DFT results

[r2SCAN, of the electrons alone, at long wavelengths] hexagonal BaZn(BO3)F (P-6): refractive index = 1.703, birefringence = 0.045
[r2SCAN] orthorhombic MnThSe3 (Cmcm): largest atomic moment = 4.32 μB, magnetisation = 0.00 T, lead of parallel spins over the best other order = -28 meV per magnetic atom